Calculated properties

| crystal | space group | system | theory | remark | result |
|---|---|---|---|---|---|
| one Y atom on free-standing monolayer 1T-SnS2 with two S vacancies, one in each face and as close as they can be | - | where it lands, in a periodic sheet of 46 atoms | r2SCAN+rVV10 | - | HOMO level, with the atom-side vacuum level as zero -5.44 eV; E$_{LUMO}$ − E$_{vac}$ (atom side) -4.90 eV |
| tetragonal (P42/nmc) phase of Hf$_{0.25}$Zr$_{0.75}$O$_{2}$ doped with Y on 12.5% of cation sites, with 3.12% of the O sites vacant for charge compensation | - | 0 GPa, Zr$_{21}$Hf$_{7}$Y$_{4}$O$_{62}$ quasirandom supercell, single configuration | r²SCAN | the same calculation in r2SCAN+rVV10 missed its lab check; the tetragonal cell is distorted, and is tetragonal only on average | average low-frequency dielectric constant at constant strain 34.8; lowest principal static κ at fixed strain 28.1; intermediate principal component of the static permittivity tensor (clamped) 35.2; maximum principal value of the clamped static dielectric tensor (constant strain) 41.1 |
| GaN | - | $\mathrm{v_{Ga}}$-$\mathrm{F_{i}}$, charge +1, spin 3/2, about C3v symmetry, nucleus: Ga with 4 N at 1.92 to 1.94 Å, 1.92 Å from the atom with the most spin, mean of 6 alike | DD-PBE0 on HSE06 geometries | a state with opposed spins is lower; the ground state is unsure; the isotropic part lacks core polarization | isotropic hyperfine parameter a(⁶⁹Ga) -34.0 MHz; anisotropic part (A∥ − a$_{iso}$)/2 of the ⁶⁹Ga hyperfine interaction 0.37 MHz |
| the gas-phase reaction SnCl3(NHEt) → SnHCl3 + HN=CHMe | - | - | r2SCAN-D4//PBE0-D3(BJ) | not checked against measurements | enthalpy of activation at 298 K (one step) 204.4 kJ mol⁻¹ |
| A-La$_{2}$O$_{3}$ | - | La-site vanadium | HSE06 | this method missed its lab check on levels | zero-phonon transition energy for electron capture by the q = +2 defect 2.81 eV; Franck–Condon relaxation energy on electron trapping by the +2 charge state 1.41 eV; mean phonon energy ħω for electron capture at q = +2 86 meV; Huang–Rhys factor S (lower bound, electron capture, q = +2) 16.4; classical electron capture barrier for charge state +2 0.35 eV; PL peak position for radiative electron capture by the +2 charge state 1.40 eV |
| bare Cu(111) surface | - | reaction Ru(dmbd)(CO)3 → Ru(dmbd)(CO)2* + CO* (Ru(dmbd)(CO)3 = tricarbonyl(2,3-dimethylbutadiene)ruthenium) at a full inhibitor layer of butylphosphonic acid (bound by BuPO3H2 → PC4H10O3* + ½ H2; 5.4 per nm²), less one molecule per cell,, 1.48 nm² surface unit cell | rev-vdW-DF2//r2SCAN+rVV10 | not checked against measurements; the inhibitors move aside, over an unknown barrier; the reference layer relaxed to a lower form | ΔE$_{rxn}$ (separated reactants → adsorbed products) 1.67 eV |
| polar orthorhombic (Pca21) Hf0.5Zr0.5O2 with Ga on 6.25% of the cation sites and compensating vacancies on 1.56% of the O sites | - | (111) film at -1% biaxial strain, one quasi-random Hf15Zr15Ga2O63 cell, single domain, axis 1 the long one and 3 along the polarization as counted from fluorite | LDA | not checked against measurements | elastic stiffness coefficient c11 (Voigt notation) 388 GPa; elastic stiffness coefficient c22 (Voigt notation) 410 GPa; elastic stiffness coefficient c33 (Voigt notation) 404 GPa; elastic stiffness coefficient c23 (Voigt notation) 144 GPa; elastic stiffness coefficient c13 (Voigt notation) 134 GPa; elastic stiffness coefficient c12 (Voigt notation) 164 GPa |
| single Pd adatom on clean Si(100)-p(2×2) with buckled dimers | - | - | GGA-PBEsol | the same calculation in r2SCAN+rVV10 missed its lab check on metal adatoms | adatom binding energy relative to the free atom (negative = bound) -4.611 eV |
| In-Ga-Zn oxide (amorphous, 2:1:1 metal atomic ratio) | - | O atom (neighbours Zn at 1.96 Å (which has 4 O), In at 2.10 Å (6 O), In at 2.12 Å (5 O), In at 2.30 Å (6 O)), pristine, quenched model 4, 1 eV broadening, energies calibrated against the measured ZnO peak | r2SCAN with a full core hole | not checked against measurements; a learned potential made the glass | maximum cross-section σ$_{max}$ of the 1st of 2 O K-edge absorption peaks 0.98 Mb; σ$_{abs}$ at O K-edge peak 2 of 2 0.88 Mb |
| TiN(111) with a mixed O/OH termination (O:OH = 2:1) filling all sites of the next N layer | - | surface O atom (bonded to 2 H; accepting an H bond from O, donating 2 H bonds to O; 2.1 Å above the adsorbate-free surface's top heavy atom) beside reacted OH (split into O (on Ti) and H2O (with OH from the slab, with no bond to the surface)), adsorbate coverage of 1.08 per nm² | r2SCAN+rVV10 | an idealized termination; other products may be lower | d_O-H 0.97 angstrom; shortest H···O distance as hydrogen-bond donor 2.13 angstrom; accepted H-bond length (H···acceptor, O donor) 1.67 angstrom |
| bare Ru(0001) versus amorphous SiO2 with 4.1 OH per nm² | - | initial uptake of bis(2,4-dimethylpentadienyl)ruthenium after the inhibitor acetic acid (100 Pa; a full layer wherever it stays), precursor at 10 Pa | transition-state theory on rev-vdW-DF2//r2SCAN+rVV10 (no better than guessing on published processes) | this method missed its lab check on sticking probabilities; first steps on ideal surfaces, not a film's selectivity; one patch of a glass that a learned potential made; the slab has a lower form; this approach missed its lab check on selectivity; uptake on Ru(0001) is rough; uptake on SiO2 is rough | log10 of the uptake rate ratio of Ru(0001) to SiO$_{2}$ at 150 °C -38.1 |
| MoSi$_{2}$(10$\bar{1}$1) surface reaction SiBrI* → SiBr* + I* (hexagonal crystal structure, Si-terminated slab) | - | - | rev-vdW-DF2 | this method missed its lab check; the surface itself rearranges; the saddle has no imaginary mode on a rigid slab; the barrier may be too low, as DFT didn't follow the whole path | reaction barrier measured from the adsorbed reactant 0.33 eV |
| NiAl | Pm-3m | dissolved Ge, rich limits set by the pure elements or spontaneous vacancies, ignoring other compounds | PBEsol on r2SCAN geometries | the same calculation in r2SCAN missed its lab check; this route is in doubt | equilibrium activation energy Q for diffusion via Ni vacancies in the Ni-rich limit, measured from its lowest-energy site 6.36 eV; equilibrium activation energy Q for diffusion via Al vacancies in the Ni-rich limit, measured from its lowest-energy site 2.66 eV; equilibrium activation energy Q for diffusion via Ni vacancies in the Al-rich limit, measured from its lowest-energy site 3.00 eV; equilibrium activation energy Q for diffusion via Al vacancies in the Al-rich limit, measured from its lowest-energy site 3.78 eV |
| H2S adsorbed on α-quartz SiO2(10-10) with 7.6 vicinal silanols per nm² | - | coverage 0.76 per nm², intact | r2SCAN+rVV10 | - | surface deformation energy 0.13 eV; deformation energy of the adsorbate 0.00 eV; ΔE$_{int}$ of the deformed adsorbate and slab -0.51 eV; ΔE$_{c}$,nl on adsorption (nonlocal dispersion term) -0.13 eV; ΔZPE of adsorption 0.06 eV; maximum adsorbate vibrational wavenumber (harmonic approximation) 2692 cm-1 |
| amorphous Al2O3 on amorphous InGaZnO4 | - | Al atom (bonded to 3 O at 1.72 to 1.77 Å and 1 N at 1.87 Å; bonded to the added N; 0.5 Å into the amorphous Al2O3 from the interface) at an O vacancy with added N (charge +1; 0.1 Å into the amorphous InGaZnO4 from the interface) in a stack | PBEsol ΔSCF on HSE06 geometries | atoms' shifts narrowly missed their lab check; one small model of the interface; includes a wider rearrangement of the stack; the frozen core made Al's shifts 12% off in test molecules | Al 2p core-level shift relative to the same atom in the defect-free structure 0.54 eV; Al 2p binding-energy shift excluding final-state screening, vs. the same atom with no defect 0.63 eV; screening part of the defect-induced Al 2p core-level shift (same atom, with vs. without the defect) -0.09 eV |
| ionizing collision of an electron with a free SnH$_{2}$F$_{2}$ molecule producing SnH$_{2}$F + F⁺ + 2e | - | - | PBE0-D3(BJ)//ωB97X-D3(BJ) | not checked against measurements | thermochemical threshold at 0 K 22.32 eV |
| HI adsorbed on bare Ir(111) | - | coverage 0.98 per nm², intact | rev-vdW-DF2 | the same calculation in r2SCAN+rVV10 missed its lab check; at best metastable, as a reacted form is lower in r2SCAN+rVV10 | electronic adsorption energy ΔE$_{ads}$, exothermic negative -0.66 eV |
| bare Mo(110) | - | Cl atom (bonded to 3 Mo of the surface) of reacted ClF3 (split into Cl (on Mo) and 3 × F (on Mo)), coverage 0.89 per nm² | RPBE ΔSCF on r2SCAN+rVV10 geometries | not checked against measurements; other products may be lower | E$_{B}$(Cl 2p3/2) + Φ(adsorbate-free surface) − E$_{B}$(Cl 2p3/2 of Cl bonded to 3 F in gas-phase ClF$_{3}$) -8.61 eV |
| interstitial O in amorphous In-Ga-O with an In/Ga atomic ratio of 2/1 | - | net charge -1, bond distances: O-Ga 1.84 Å, O-In 2.12/2.14 Å | r²SCAN | a learned potential made the glass | Bader charge of that O -1.17 e |
| RuCl2(CO)* → RuCl(CO)* + Cl* on Ru(0001) | - | - | rev-vdW-DF2 | this method missed its lab check; the saddle is mainly another motion than the bond's breaking | reaction barrier measured from the adsorbed reactant 0.08 eV |
| organosilicate glass (SiCOH) with two methyl groups to three Si (modelled as Si27C18O45H54) | - | one Xe atom, at one cell's bottleneck, centred 1.54 Å from the nearest atom of the undisturbed glass, closest contact Xe to H 2.90 Å, at the transition state | r2SCAN+rVV10 | the glass is a bond-switching model | highest harmonic vibrational wavenumber of the guest in the rigid glass 90 cm-1; 2nd highest harmonic frequency of the guest (host atoms fixed) 60 cm-1 |
| polar orthorhombic (Pca21) ZrO$_{2}$ with Ge on 6.25% of the cation sites | - | (001) film, -3% biaxial strain, Zr$_{30}$Ge$_{2}$O$_{64}$ SQS cell, homogeneous polarization switching via Pbcm with O crossing the cation planes | GGA-PBEsol | not checked against measurements | polarization switching barrier 98.5 meV per formula unit; E$_{reversed}$ − E$_{initial}$ (dopants fixed in place) 0.4 meV per formula unit; P$_{s}$ = ΔP/2 along the c axis 72.1 μC/cm² |
| the gas-phase reaction BiCl2(SH) → BiCl2 + SH | - | - | a collision-limit estimate on ωB97M(2)//PBE0-D3(BJ) | not checked against measurements | log10 of the upper-bound first-order rate constant (s⁻¹) in the high-pressure limit at 200 °C -7.5; log10 of the upper-bound first-order rate constant (s⁻¹) in the high-pressure limit at 300 °C -3.2; log10 of the upper-bound first-order rate constant (s⁻¹) in the high-pressure limit at 400 °C -0.1 |
| ZnO | - | point defect $\mathrm{Ag_{Zn}}$ | HSE06 | - | nearest-neighbour distance d$_{NN}$ of Ag (neighbour: O), charge +1 2.09 angstrom; Ag dopant offset from the lattice site at q = +1 0.09 angstrom; nearest-neighbour distance d$_{NN}$ of Ag (neighbour: O), charge 0 2.08 angstrom; Ag dopant offset from the lattice site at q = 0 0.02 angstrom; nearest-neighbour distance d$_{NN}$ of Ag (neighbour: O), charge -1 2.26 angstrom; Ag dopant offset from the lattice site at q = -1 0.15 angstrom |
| Ga-site-doped GaN (P63mc, [Be]/([Be]+[Ga]) = 6.25%, N_Be = 2.7×10²¹ cm⁻³) | - | neutral dopants in a periodic supercell, undoped r2SCAN lattice parameters, without SOC | LAK on r2SCAN geometries | the same calculation in HSE06 missed its lab check | rigid-band blue shift of the absorption edge of the undoped host at the same hole density 0.480 eV; rigid-band optical mass of the undoped host at the same hole density 1.45 m₀; unscreened free-carrier plasma energy from rigid emptying of the undoped host's valence bands to the same hole concentration 1.61 eV |
| non-crystalline Ga-Zn oxide of metal composition Ga:Zn = 1:1 | - | hydroxyl's O at interstitial H (charge -1; with two electrons trapped on metals) | HSE06 on r2SCAN geometries | such values missed their lab check; a learned potential made the glass; some sites may ionize in a larger cell; most sites include a lasting rearrangement of the glass; most sites are probably less stable than at charge +1 | mean magnitude of the ¹⁷O quadrupolar coupling constant C_Q over 8 sites 6.23 MHz; ¹⁷O C_Q magnitude (min of 8 sites) 4.61 MHz; largest absolute ¹⁷O quadrupole coupling constant C_Q among 8 sites 7.17 MHz; standard deviation (1σ) of the magnitude of the ¹⁷O quadrupolar coupling constant C_Q over 8 sites 0.99 MHz |
| Al on Hf's site in a stack of monoclinic HfO2(010) between TiN(001) electrodes | - | 5.7 Å from the electrode's outer plane at interface 1, in the monoclinic HfO2, at a site bonded to 6 O, 9.4×10¹³ per cm² | r²SCAN | one site in one model; includes another atom's leaving its site | number of electrons transferred from the defect to the electrode (Bader) -0.52; Bader effective charge of the Al atom (negative = electrons gained) 2.58 e; minimum bond length at the Al atom (Al–O bond) 1.82 angstrom |
| acid hydrolysis of the Ge–N bond by aqueous H$_{3}$O⁺ in the Ge(OH)$_{3}$-NH$_{2}$ cluster model of an oxidized germanium nitride surface | - | microsolvated by 3 extra waters, 1 mol/L etchant, associative route | ωB97M-V/SMD//B3LYP-D4 | this method missed its lab check | ΔE‡_elec(gas) contribution to ΔG‡ (25 °C) 34.9 kJ mol⁻¹; continuum solvation contribution to the Gibbs energy of activation at 25 °C 20.2 kJ mol⁻¹; ZPE part of the Gibbs barrier (25 °C) -7.8 kJ mol⁻¹; thermal enthalpy component of the free energy barrier at 25 °C -1.7 kJ mol⁻¹; entropic contribution (−TΔS‡) to the Gibbs free energy of activation at 25 °C 2.6 kJ mol⁻¹ |
| hydroxylated bixbyite In$_{2}$O$_{3}$(111) slab carrying 3.4 bridge-bonded OH per nm² | - | band of the rock of CH3 bonded to Si (the highest in wavenumber of 3 such; 3 modes per cell) at the reacting site after the step O-H* + SiMe3(NMe2) → O-SiMe3* + HNMe2, 1.8 nm² supercell | GGA-PBEsol | not checked against measurements; the product may have lower forms | IR intensity per cell with the field normal to the surface 11 km/mol |
| gas-phase reaction Ge(OMe)4 + HF → GeF(OMe)3 + MeOH | - | - | transition-state theory on r2SCAN-D4//PBE0-D3(BJ) | not checked against measurements; the barrier from the reactants' complex may be much higher | decadic logarithm of the rate per molecule (s⁻¹) at T = 200 °C with 100 Pa of the co-reactant 1.5; decadic logarithm of the rate per molecule (s⁻¹) at T = 300 °C with 100 Pa of the co-reactant 1.7; decadic logarithm of the rate per molecule (s⁻¹) at T = 400 °C with 100 Pa of the co-reactant 1.8 |
| gaseous Mo(CO)2(PH3) | - | name: dicarbonyl(phosphine)molybdenum | r2SCAN-D4//ωB97X-D3(BJ) | not checked against measurements | IP_vert 7.38 eV; EA (vertical) 0.98 eV; adiabatic electron affinity 1.06 eV; first VDE of the corresponding monoanion 1.06 eV |
| InGaZnO$_{4}$ | P2/m | point defect $\mathrm{Fe_{Ga}}$, cation-ordered structure, lowest-energy configuration for each charge state | DD-r2SCAN | not checked against measurements | V$_{rel}$ (q = 0) 1.6 Å3 |